Computed values

We ran RPBE at r²SCAN's lattice on a C–Mg defect pair (C_O–Mg_Hf) in o-hafnium oxide (Pca21) (charge +4, at a 4-fold site of O, C1 symmetry) and found that its mean distance from C to 3 O neighbours (for the defect's C) is 1.298 Å and its mean distance from Mg to 3 O neighbours (for the defect's Mg) is 1.917 Å.